DFT results

## Pt<sub>7</sub>Ir (space group Fm-3m), neutral H interstitial, 32-atom cell
HISS results
density of states within about 0.4 eV of the Fermi energy: 1.045 states/eV per atom

## BiPt<sub>2</sub>SbAs<sub>2</sub> (space group P2<sub>1</sub>)
r²SCAN results
density of states within about 0.4 eV of the Fermi energy: 0.161 states/eV per atom
mixing energy relative to PtSbAs and PtBiAs in the P213 structure: 7.824 meV/atom

## CoTa<sub>2</sub>Si<sub>2</sub> (space group C2/m)
r²SCAN results
density of states within about 0.4 eV of the Fermi energy: 0.479 states/eV per atom

## D019 Ir<sub>3</sub>W
N12 results
density of states within about 0.4 eV of the Fermi energy: 0.592 states/eV per atom

## GaPdRuHf (space group I-4m2), neutral Ga vacancy, 32-atom cell
HSE06 results
density of states within about 0.4 eV of the Fermi energy: 0.302 states/eV per atom

## AgNi<sub>2</sub>Li<sub>6</sub> (space group C2/m)
HSE06 results
density of states within about 0.4 eV of the Fermi energy: 0.246 states/eV per atom

## VZrB<sub>4</sub> (space group P6/mmm), Y replacing Zr, 1 in 4
HSE06 results
density of states within about 0.4 eV of the Fermi energy: 0.216 states/eV per atom

## SnSi7C2Ge6 (space group Imm2), neutral Cu interstitial, 32-atom cell
PBEsol results
density of states within about 0.4 eV of the Fermi energy: 0.218 states/eV per atom

## La<sub>5</sub>SiTe<sub>4</sub> (space group I4/m), Ba replacing La (next to 2 Si and 4 Te), 1 in 20
PBEsol results
density of states within about 0.4 eV of the Fermi energy: 0.540 states/eV per atom

## RhY<sub>2</sub>Mg (space group P4/mmm), In replacing Mg, 1 in 8
optPBE-vdW results
density of states within about 0.4 eV of the Fermi energy: 0.762 states/eV per atom

## Sn<sub>2</sub>GeSi (space group P6<sub>3</sub>mc), neutral antisite Si on the Sn sublattice (next to 1 Si and 3 Sn), 32-atom cell
PBEsol results
density of states within about 0.4 eV of the Fermi energy: 0.241 states/eV per atom

## W<sub>3</sub>V<sub>2</sub>CN<sub>4</sub> (space group Amm2), P replacing N (site 3 of 4), 1 in 20
r2SCAN+SOC results
density of states within about 0.4 eV of the Fermi energy: 0.370 states/eV per atom